Bi3SbO7 (P-1), Sb on Bi's site, site 2i at 0.26 0.5 0.88 / DD-RSH-CAM (remark: further charges may be stable) / (2+/0) transition level above the valence band: 1.64 eV / (2+/0) transition level below the conduction band: 2.54 eV
tetragonal zinc aluminum telluride (I$\bar{4}$), $\mathrm{Si_{Al}}$ defect, Wyckoff 2c, x = 0, y = 0.5, z = 0.25 / DD-RSH-CAM / (+/0) donor level above the valence band: 1.84 eV / donor ionization energy (+/0): 0.86 eV / acceptor ionization energy (0/−): 1.98 eV / (0/−) acceptor level below the conduction band: 0.72 eV